Within RPBE ΔSCF on r2SCAN+rVV10 geometries, a surface Rh atom (bonded to H and 9 Rh; level with the adsorbate-free surface's top heavy atom; one of 2 alike) beside the adsorbed product of the step NH2* → NH* + H* (earlier: NH2 is adsorbed alone) on bare Rh(111) (coverage 1.01 per nm²) (remark: the product may have lower forms) is found to have a Rh 3d5/2 core-level binding energy relative to E_F (calibrated against one experimental peak) of 306.83 eV and a XPS chemical shift of Rh 3d5/2 from the substrate component of -0.39 eV.